First-principles data

BaAl4 (I4/mmm, #139) (under +1.5% of biaxial strain in the (001) plane) was studied in LDA, where its lattice constant a equals 4.544 Å and its lattice constant c equals 11.08 Å. In experiments on unstrained BaAl4 (tetragonal, I4/mmm), a = 4.539, c = 11.17 Å.
O-site N (NO) in ZrO2 (Ccce, #68) (under -3.6% of biaxial strain in the (110) plane, 25% N) was studied in PBE, where its lattice constant a equals 4.939 Å, its lattice constant b equals 5.330 Å, its lattice constant c equals 5.090 Å, its mean distance from the doped site to its 10 nearest neighbours equals 2.437 Å and its change in volume per atom equals 2.562 %.
Within PBEsol, Mg substituting for Al in InAlPSb (Pmm2) (1 in 8) is found to have a lattice constant a of 4.159 Å, a lattice constant b of 4.278 Å, a lattice constant c of 6.111 Å, a mean distance from the doped site to its 4 nearest neighbours of 2.638 Å and a change in volume per atom of 0.757 %.
Rb2GeS3 (C2/m) was studied in PBEsol, where its lattice constant a equals 13.44 Å, its lattice constant b equals 6.831 Å, its lattice constant c equals 9.621 Å and its β of the conventional cell equals 125.3 °.
MoGeSi (I4mm) was studied in PBE, where its lattice constant a equals 3.275 Å and its lattice constant c equals 8.081 Å.
N substituting for C in HfTaC2 (R-3m) (12.5% N) was studied in LDA, where its lattice constant a equals 3.167 Å, its lattice constant c equals 15.57 Å, its mean distance from the doped site to its 6 nearest neighbours equals 2.257 Å and its change in volume per atom equals -0.687 %.
In2AlP2As (P3m1) was studied in PBE, where its lattice constant a equals 4.149 Å, its lattice constant c equals 10.20 Å, its density equals 4.300 g/cm³, its mean distance to the nearest neighbour equals 2.497 Å and its shortest distance between two atoms equals 2.376 Å.
zinc-blende Si0.5Ge0.5 was studied in PBE, where its lattice constant a equals 5.612 Å, its density equals 3.784 g/cm³, its mean distance to the nearest neighbour equals 2.430 Å and its mean distance from Si to its 4 nearest neighbours equals 2.430 Å.
Within PBEsol, Gd2O3 (R-3c, #167) is found to have a lattice constant a of 5.865 Å, a lattice constant c of 15.08 Å, a density of 8.038 g/cm³, a mean distance to the nearest neighbour of 2.265 Å and a shortest distance between two atoms of 2.265 Å. Measurements on Gd2O3 (phase not stated) find a density of 7.41 g/cm³ (theoretical density).
Ta-site Sb (SbTa) (site 1 of 2) in TaSiC2 (P3m1, #156) (1 in 8) was studied in PBE, where its lattice constant a equals 3.215 Å, its lattice constant c equals 11.11 Å, its mean distance from the doped site to its 4 nearest neighbours equals 2.106 Å and its change in volume per atom equals 0.432 %.
Cr substituting for Mo in WMoS4 (P-6m2) (1 in 4) was studied in rev-vdW-DF2 (remark: doubtful), where its lattice constant a equals 3.155 Å, its lattice constant c equals 12.34 Å, its mean distance from the doped site to its 6 nearest neighbours equals 2.329 Å and its change in volume per atom equals -1.129 %.
Within LDA, Al-site In (InAl) (site 5 of 6) in ordered AlAs0.5P0.5 (P3m1, #156) (1 in 18) is found to have a lattice constant a of 3.933 Å, a lattice constant c of 19.28 Å, a mean distance from the doped site to its 4 nearest neighbours of 2.564 Å and a change in volume per atom of 1.105 %.